Computed values

* NiCu3 [Pm-3m, cubic]: SCAN+rVV10 enthalpy of formation 0.03 eV atom⁻¹